First-principles data

Task: estimate the transition-state theory on r²SCAN+rVV10 result for the reaction C4H10O3P* + H2O → BuPO3H2 + OH* at a full inhibitor layer of butylphosphonic acid (bound by BuPO3H2 + OH* → PC4H10O3* + H2O; 3.4 per nm²) on amorphous SiO2 film surface with an areal OH density of 4.1/nm² (1.45 nm² cell, gas at 10 Pa) (remark: this method missed its lab check on layers' densities and losses; one patch of a glass that a learned potential made; the loss may only thin the layer; the saddle covers only part of the step; the slab has a lower form; the top comes before the co-reactant splits).
Answer: log10 of the net rate per site in s⁻¹ at 150 °C, ignoring competing reactions -5.6, log10 of the net rate per site in s⁻¹ at 250 °C, ignoring competing reactions -4.3, log10 of the net rate per site in s⁻¹ at 350 °C, ignoring competing reactions -3.5 and log10 of the net rate per site in s⁻¹ at 450 °C, ignoring competing reactions -2.8

Task: estimate the transition-state theory on rev-vdW-DF2//r²SCAN+rVV10 result for the reaction Hf(NMe2)4 → Hf(NMe2)3* + NMe2* (Hf(NMe2)4 = tetrakis(dimethylamido)hafnium) at a full inhibitor layer of hexamethyldisilazane (bound by SiMe3(NHSiMe3) → Si2C6H18N* + ½ H2; 2.0 per nm²) on clean W(110) surface (1.48 nm² cell, gas at 10 Pa) (remark: not checked against measurements; from a constrained structure, not a true saddle; the final products' energy is unknown; the inhibitors move aside, over an unknown barrier; with estimated vibrations).
Answer: log10 of the net rate per site in s⁻¹ at 150 °C, ignoring competing reactions -43.9, log10 of the net rate per site in s⁻¹ at 250 °C, ignoring competing reactions -36.9 and log10 of the net rate per site in s⁻¹ at 350 °C, ignoring competing reactions -32.1